First-principles data

hafnium diboride (HfB₂) [P6/mmm], Bi diffusion by exchange with a vacancy, on the Hf sublattice, in a pair with one Hf vacancy
functional: PBEsol on r2SCAN geometries
remark: not checked against measurements; an upper bound; activation energies built on it missed their lab check
activation energy for migration within the (001) plane: 5.99 eV
upper limit on the migration energy for diffusion in all three dimensions: 9.07 eV
highest saddle-point energy for solute jumps, relative to the most stable solute–vacancy pair: 1.28 eV

titanium (Ti) [P6₃/mmc], diffusion of interstitial Rh
functional: RPBE on r2SCAN geometries
remark: not checked against measurements; activation energies built on it missed their lab check
activation energy for migration in three dimensions: 0.23 eV

dinickel silicide (Ni₂Si) [Pnma], Sc diffusion by exchange with a vacancy, Ni-substitutional, in a pair with V_Ni, axes chosen so that c > a > b
functional: PBEsol on r2SCAN geometries
remark: not checked against measurements; activation energies built on it missed their lab check
Em along [100]: 1.94 eV
in-plane (001) migration barrier, upper bound: 1.96 eV
upper limit on the migration energy for diffusion in all three dimensions: 2.14 eV
highest saddle-point energy for solute jumps, relative to the most stable solute–vacancy pair: 1.85 eV

TiRu [Pm-3m], Si diffusion by exchange with a vacancy, on the Ti sublattice, in a pair with one Ti vacancy
functional: PBEsol on r2SCAN geometries
remark: not checked against measurements; an upper bound; activation energies built on it missed their lab check
activation energy for migration in three dimensions: 2.71 eV
highest saddle-point energy for solute jumps, relative to the most stable solute–vacancy pair: 1.92 eV

AlTa₂C [P6₃/mmc], Hf diffusion by exchange with a vacancy, begun from Hf on an Al site and an Al vacancy, lowest pair configuration with Hf relocated to an Ta site
functional: RPBE on r2SCAN geometries
remark: not checked against measurements; activation energies built on it missed their lab check
activation energy for migration within the (001) plane: 1.27 eV
highest saddle-point energy for solute jumps, relative to the most stable solute–vacancy pair: 1.27 eV

AlSc [Pm-3m], Be diffusion by exchange with a vacancy, on the Al sublattice, in a pair with one Al vacancy
functional: DFT-r2SCAN
remark: not checked against measurements; the whole cell distorts, so it may depend on the cell's size; an upper bound; activation energies built on it missed their lab check
activation energy for migration in three dimensions: 2.75 eV
highest saddle-point energy for solute jumps, relative to the most stable solute–vacancy pair: 2.56 eV

wurtzite BeO [P63mc], N migration by the interstitial mechanism, path: the lowest for long-range travel, charge -3
functional: DFT-r2SCAN
remark: not checked against measurements
migration barrier: 2.92 eV
ΔVm (> 0 if the migration barrier rises under compression): 3.7 Å³
∂Em/∂ε_biax in the (001) plane, tensile strain positive: -14 meV/%
minimum strain derivative of the migration barrier over orientations, uniaxial stress along [100] (tensile strain positive): -44 meV/%
maximum strain derivative of the migration barrier over orientations, uniaxial stress along [100] (tensile strain positive): 53 meV/%

molybdenum phosphide (MoP) [P-6m2], diffusion of interstitial Au
functional: optB86b-vdW on r2SCAN geometries
remark: not checked against measurements
activation energy for migration within the (001) plane: 1.28 eV
activation energy for migration in three dimensions: 2.04 eV
formation energy of the highest transition state for Au migration, referenced to bulk Au: 8.32 eV
true interstitial energy above the ground-state configuration on a host lattice site: 0.43 eV
migration barrier for purely interstitial diffusion, without occupying a host lattice site: 1.61 eV

molybdenum mononitride (MoN) [Pnma], Ta diffusion by exchange with a vacancy, on the Mo site, paired with a V_Mo, axes b < c < a
functional: PBEsol on r2SCAN geometries
remark: not checked against measurements; the perfect host can distort, which makes this less sure; a lower path may be missing; activation energies built on it missed their lab check
Em along [100]: 3.28 eV
upper limit on the migration energy for diffusion in all three dimensions: 3.36 eV
highest saddle-point energy for solute jumps, relative to the most stable solute–vacancy pair: 2.78 eV

diffusion of the pair of substitutional Sn and a vacancy on Si sites along the (211) twin boundary in C11b MoSi2
functional: DFT-PBEsol
remark: not checked against measurements
activation energy for migration along [1-20]: 2.24 eV
activation energy for migration along [21-5]: 2.24 eV
minimum migration barrier over directions, relative to the bulk value: 1.38 eV

zirconium carbide (ZrC) [Fm-3m], diffusion of interstitial Pt
functional: PBEsol on r2SCAN geometries
remark: not checked against measurements
activation energy for migration in three dimensions: 2.71 eV
formation energy of the highest transition state for Pt migration, referenced to bulk Pt: 8.54 eV
true interstitial energy above the ground-state configuration on a host lattice site: 2.37 eV
migration barrier for purely interstitial diffusion, without occupying a host lattice site: 0.35 eV

tantalum nitride (TaN) [P-62m], Ti diffusion by exchange with a vacancy, on the Ta sublattice, in a pair with one Ta vacancy
functional: PBEsol on r2SCAN geometries
remark: not checked against measurements; activation energies built on it missed their lab check
activation energy for migration within the (001) plane: 3.92 eV
upper limit on the migration energy for diffusion in all three dimensions: 4.13 eV
highest saddle-point energy for solute jumps, relative to the most stable solute–vacancy pair: 2.91 eV